Simulation summary

formula, symmetry, case, functional, result, measured
BeBaSiO4, No. 8, -, DFT-HSE06, theoretical electronic band gap 6.3 eV, -
lanthanum tungsten oxide La6WO12, No. 148, -, DFT-HSE06, net magnetic moment μ 0.0 μ_B/atom, -
Ta-Co-Ni compound TaCoNi2, No. 59, -, DFT-r2SCAN, cell volume per atom 12 Å3/atom, -
barium yttrium indium oxide BaYInO4, No. 29, (010) surface, DFT-r2SCAN, surface energy 0.7 J/m^2, -
silver mercury tin selenide Ag4Hg3Sn2Se9, No. 1, -, r2SCAN+rVV10, cell volume per atom 27 Å3/atom, -
AsSe2, No. 5, -, DFT-HSE06, theoretical electronic band gap 1.8 eV, -
Li2CdSiTe4, I-42m, -, DFT-HSE06, theoretical electronic band gap 2.1 eV, -
zinc-blende ZnSe, No. 216, -, DD-RSH-CAM with spin-orbit coupling, theoretical electronic band gap 2.9 eV, band gap = 2.6 eV (300 K)